Calculated properties

At the r²SCAN+rVV10 level, LiMgCdAlTe₄ in I4̄ shows a net spin moment of 0.0 μB/atom. According to r²SCAN, HfTaN₃ in Pba2 has a net spin moment of 0.0 μB/atom. According to r²SCAN, ScTiSi in I4/mmm has a net spin moment of 0.5 μB/atom. According to r²SCAN, Ba₃IrO₅ in P4bm (remark: the magnetic order is undecided) has a net spin moment of 0.0 μB/atom. According to r²SCAN+U, CuFeRu2O6 in Ibca has a net spin moment of 0.1 μB/atom. According to r²SCAN, niobium dioxide in Pnma has a net spin moment of 0.3 μB/atom. According to r²SCAN, Sc₃Ti₄N₈ in I4/mmm has a net spin moment of 0.0 μB/atom. According to r²SCAN, YZr₄O₉ in P1 (remark: the magnetic order is undecided) has a net spin moment of 0.1 μB/atom.